First-principles data

* Si₆C₅Ge (Cm), (010) in-plane biaxial strain of -3%: PBEsol (remark: doubtful) average DOS within approximately ±0.4 eV of the Fermi level 0.081 states/eV per atom, E_strain 31.30 meV atom⁻¹
* ordered In₀.₇₅Ga₀.₂₅ (Cmmm): PBEsol bulk elastic modulus 46 GPa
* zinc-blende ZnS (F4̄3m), (110) in-plane biaxial strain of +1.5%: HSE06@PBE calculated direct gap Eg,dir 3.190 eV [lab value: ZnS (sphalerite, F-43m): band gap 3.8 eV (p-type)]
* PbHgSSe (Pmm2), external pressure of 1.5 GPa: PBE+D3 (remark: doubtful) calculated band-gap energy 0.00 eV
* LuAlO₃ (P6₃/mmc), (101̄0) in-plane biaxial strain of -1%: r2SCAN atomic volume 11.2 Å³/atom
* thortveitite-type Cd₂As₂O₇ (C2/m): PBE0@PBE calculated band-gap energy 3.95 eV
* ordered Ge₀.₆₂₅Si₀.₃₇₅ (Cm): HSE06@PBE calculated direct gap Eg,dir 0.815 eV
* Pt₂CuAl₅ (Pm): r2SCAN average DOS within approximately ±0.2 eV of the Fermi level 0.286 states/eV per atom
* Fe₂CoPd₃Ni₂ (Pmmm), (100) in-plane biaxial strain of +1.5%: EAM (force field) atomic volume 12.9 Å³/atom
* MgCdHg2Te4 (Pmm2): PW91 (remark: doubtful: it includes the strain energy of another functional's geometry) formation enthalpy -0.40 eV atom⁻¹
* LuScF6 (P-3m1): PBEsol formation enthalpy -3.91 eV atom⁻¹
* Ba2FeNbO6 (P4/mmm), +3.6% uniaxial strain along [001]: HSE03 (remark: not the ground state) net spin moment 0.50 μB per atom